Computed values

r²SCAN+rVV10 run on P21/c HfO2 with 6.25% of the cations replaced by Ce, polar-phase (111) in-plane lattice, ε_∥ = -2%, this phase in its lowest-energy epitaxial orientation, single quasirandom Hf30Ce2O64 supercell (remark: the monoclinic phase is strongly distorted) finished: mean Bader charge of Ce = 2.42 e, mean Bader charge of Hf = 2.73 e, mean Bader charge of O = -1.35 e
r²SCAN+rVV10 run on Ce-doped t-ZrO2 (P42/nmc, 12.5% Ce on cation sites), polar-phase (001) in-plane lattice, ε_∥ = -2%, this phase in its lowest-energy epitaxial orientation, single quasirandom Zr28Ce4O64 supercell finished: mean Bader charge of Ce = 2.41 e, mean Bader charge of Zr = 2.69 e, mean Bader charge of O = -1.33 e
r²SCAN+rVV10 run on Ce-alloyed polar Pca2₁ Hf0.5Zr0.5O2 with Ce on 6.25% of cation sites, polar-phase (111) in-plane lattice, ε_∥ = 0%, this phase in its lowest-energy epitaxial orientation, single quasirandom Hf15Zr15Ce2O64 supercell finished: mean Bader charge of Ce = 2.41 e, mean Bader charge of Hf = 2.73 e, mean Bader charge of Zr = 2.69 e, mean Bader charge of O = -1.35 e